Calculated properties

Q: What does rev-vdW-DF2 give for the reaction Ru(CH3CH(CH2)CH3)Cl(CO)3* + H* → RuCl(CO)3* + CH3CH(CH3)CH3* on Al/Ru-terminated RuAl(110) (remark: a much lower path may exist)?
A: The Ru-C bond length in the transition state (breaking bond) is 2.34 Å, the carbon-hydrogen distance in the activated complex (bond being formed) is 1.61 Å, the absolute value of the transition-state imaginary frequency, frozen slab is 794 cm-1, the net charge on the adsorbate at the saddle point (Bader partitioning) is -1.94 e and the zero-point energy correction to the forward activation energy is -0.05 eV.